DFT results

a-InGaZnO4 at a low density of 5.53 g/cm³, O atom (bonded to 1 In, 1 Ga and 1 Zn; 3.24 Å from the defect) at an O vacancy (charge +2; the missing O was bonded to 2 In and 1 Ga; nearest metals In at 2.5 Å, Ga at 3.0 Å, In at 3.0 Å, Zn at 3.1 Å and In at 3.3 Å)
functional: HSE06 on r2SCAN geometries
remark: such values missed their lab check; a learned potential made the glass
oxygen-17 quadrupolar coupling C_Q: 4.64 MHz